amorphous Ta2O5 surface with a coverage of 4.7 OH/nm², etch step *Ta + *OH + HCl(g) + H2O(g) → *Ta-Cl + H2O(g) + H2O(g) (HCl turning OH into H2O, with H2O as the proton's relay), site Ta initially bonded to O at 1.90, 1.90, 1.90, 2.04, 2.09 and 2.10 Å, 1.27 nm² cell
functional: rev-vdW-DF2//r2SCAN+rVV10
remark: not checked against measurements; a better way to the gas may need less; a higher saddle may lie on the way; one patch of a glass that a learned potential made; the saddle covers only a later part of the step; the surface is metastable, as it has a lower form
overall barrier (largest rise from any state to a later one, desorption included): 1.83 eV

P diffusion into the Pt(111) surface, from the most stable adsorbed state of P to its most stable absorbed state at depth ≤ 2.15 Å, at 2.1 atoms/nm²
functional: rev-vdW-DF2
remark: not checked against measurements; the highest saddle may be that of a move along the surface
overall barrier (without zero-point energy): 1.54 eV
zero-point correction to the barrier: 0 eV
rate prefactor (300 °C): 3.9e+12 s⁻¹

amorphous Al2O3 with 7.2 F per nm², ligand transfer F* + Al(C2H5)3 → C2H5* + AlF(C2H5)2, which hands C2H5 to a top Al atom (originally bonded to 2 O and 2 F), 1.11 nm² cell
functional: r2SCAN+rVV10
remark: this method missed its lab check on barriers; a higher saddle may lie on the way; a more strongly bound state lies off this path; one patch of a glass that a learned potential made; the surface is metastable, as it has a lower form
overall barrier (largest rise from any state to a later one, desorption included): 1.51 eV

hydroxylated monoclinic HfO2(-111), with 2.3 terminal OH and 2.3 bridging OH per nm², reaction O-H* + O-Hf(NEtMe)3* → (O)2Hf(NEtMe)2* + HNEtMe (later ligand exchange; following O-H* + Hf(NEtMe)4 → O-Hf(NEtMe)3* + HNEtMe; the grafted Hf is bonded to two O of the surface), 1.31 nm² cell
functional: RPBE//r2SCAN+rVV10
remark: r2SCAN+rVV10 missed its lab check on barriers; a higher saddle may lie on the way; the path ends above the lowest product, and the step's own rise may be far lower
overall barrier (largest rise from any state to a later one, desorption included): 0.92 eV

hydroxylated monoclinic ZrO2(001), with 7.5 bridging OH per nm², reaction O-H* + Ta(NtBu)(NEt2)3 → O-Ta(NtBu)(NEt2)2* + HNEt2 (first ligand exchange), 1.07 nm² cell
functional: rev-vdW-DF2//r2SCAN+rVV10
remark: r2SCAN+rVV10 missed its lab check on barriers; a lower path may exist; the path ends above the lowest product, and the step's own rise may be far lower
overall barrier (largest rise from any state to a later one, desorption included): 0.68 eV

F-covered α-cristobalite SiO2(101), 4.9 F per nm², ligand transfer F* + Htfac → tfac* + HF (tfac = trifluoroacetylacetonate), which hands tfac to a top Si atom (originally bonded to 3 O and 1 F), 1.63 nm² slab cell
functional: RPBE//r2SCAN+rVV10
remark: r2SCAN+rVV10 missed its lab check on barriers; the product has a lower form
overall barrier (largest rise from any state to a later one, desorption included): 1.87 eV

H migration toward the interior of RuAl at its Al/Ru-terminated (110) facet, most weakly bound H adatom at a coverage of 10.5 atoms/nm² (8 per cell), the rest remaining adsorbed, from its most stable surface site to its most stable subsurface site within 2.15 Å of the surface
functional: BEEF-vdW on rescaled rev-vdW-DF2 geometries
remark: not checked against measurements
overall barrier (without zero-point energy): 1.06 eV

clean GaAs(110) surface, etch step (*As)2(*AsH)GaF → the surface without it + GaF(g) (GaF leaving; once the site has reacted with 1 HF), A_cell = 1.35 nm²
functional: rev-vdW-DF2//r2SCAN+rVV10
remark: not checked against measurements; a spin crossing wasn't calculated; it's only for a move to another site; the saddle may be that of another motion
overall barrier (largest rise from any state to a later one, desorption included): 2.26 eV

diamond(100)-2×1 with two H per surface dimer, one on each atom, etch step (*C)2(*CH)CH + OH(g) → (*C)2(*CH)C• + H2O(g) (OH• taking H), 1.01 nm² slab cell
functional: HSE06-D3(BJ)//r2SCAN+rVV10
remark: this method missed its lab check on barriers; no saddle was found; semilocal DFT tends to lower or remove radicals' barriers; the barrier from the intact adsorbed state is unknown
overall barrier (largest rise from any state to a later one, desorption included): 0.31 eV

outward diffusion of F at the Si-terminated TaSi2(10-12) surface, the most weakly bound atom of an adsorbed layer of 9.8 F atoms/nm² (10 per cell), with the others left on the surface, from its most stable site up to 2.15 Å deep to that on the surface
functional: rev-vdW-DF2
remark: not checked against measurements; the layer reconstructs the surface, and other reconstructions may be lower; metastable, as a structure with a displaced host atom lies over 1 eV lower; the saddle leads to a state with another adatom moved
overall barrier (without zero-point energy): 0.20 eV
zero-point correction to the barrier: -0.01 eV
rate prefactor (300 °C): 5.9e+12 s⁻¹

Ru(10-10) with a terrace Cl coverage of 6.5 nm⁻², etch step *RuO2 + *Cl → RuO2Cl(g) (the Ru is an adatom, and takes Cl from the terrace), 0.92 nm² slab cell
functional: RPBE//r2SCAN+rVV10
remark: not checked against measurements; its electronic state is in doubt; r2SCAN+rVV10's magnetism here may be an artefact; the open-shell product is less sure
overall barrier (largest rise from any state to a later one, desorption included): 3.00 eV

P out-diffusion at the Si-terminated C54-TiSi2(111) surface, axes chosen so that a < b < c, 1.5 phosphorus atoms per square nanometre, from its most stable site down to 2.15 Å below to its most stable site on the surface
functional: rev-vdW-DF2
remark: not checked against measurements; the clean surface is partly reconstructed; a host atom moved far off its site; metastable, as a structure with a displaced host atom lies over 1 eV lower; the saddle leads to a state with a displaced host atom
overall barrier (without zero-point energy): 0.70 eV
zero-point correction to the barrier: -0.01 eV